Simulation summary

| formula | symmetry | system | theory | superconducting temperature by anisotropic Eliashberg theory in r2SCAN, with any correction for spin-orbit coupling [K] |
|---|---|---|---|---|
| Y3C2Cl2 | R-3m | spin-orbit: if heavy | anisotropic Eliashberg theory in r²SCAN | 0.0 |
| ordered Na0.5Li0.5C6 | Pmmm | spin-orbit: if heavy | anisotropic Eliashberg theory in r²SCAN | 2.5 |
| Ti3Ru3AsP2 | P-6 | - | anisotropic Eliashberg theory in r²SCAN | 12.5 |
| titanium vanadium carbide TiVC2 | R-3m | spin-orbit: if heavy | anisotropic Eliashberg theory in r²SCAN | 6.0 |
| yttrium rhodium boride YRh4B4 | P42/n | - | anisotropic Eliashberg theory in r²SCAN | 0.0 |
| intermetallic ScZr2Nb5Cu4 | P4/mmm | spin-orbit: if heavy | anisotropic Eliashberg theory in r²SCAN | 9.8 |
| AlB2-type calcium diboride | - | spin-orbit: if heavy | anisotropic Eliashberg theory in r²SCAN | 68.8 |
| intermetallic TcRu | Pmma | spin-orbit: if heavy | anisotropic Eliashberg theory in r²SCAN | 5.9 |
| intermetallic TiNb3 | Immm | spin-orbit: if heavy | anisotropic Eliashberg theory in r²SCAN | 19.2 |
| intermetallic LiAl7 | Fm-3m | spin-orbit: if heavy | anisotropic Eliashberg theory in r²SCAN | 0.6 |
| ZnAl6Si2 | C2/m | spin-orbit: if heavy | anisotropic Eliashberg theory in r²SCAN | 6.2 |
| Y4Se3S | Cmmm | - | anisotropic Eliashberg theory in r²SCAN | 1.2 |
| intermetallic CuGa2Al2 | I4/mmm | spin-orbit: if heavy | anisotropic Eliashberg theory in r²SCAN | 1.4 |
| intermetallic Sr2In | Pnma | spin-orbit: if heavy | anisotropic Eliashberg theory in r²SCAN | 0.1 |
| zirconium niobium carbide ZrNb2C3 | Immm | - | anisotropic Eliashberg theory in r²SCAN | 9.6 |
| molybdenum technetium silicide Mo3Tc2Si3 | Ibam | spin-orbit: if heavy | anisotropic Eliashberg theory in r²SCAN | 12.6 |